## PbZr3O7 (P21/m)
r2SCAN meta-GGA results
calculated band gap: 3.52 eV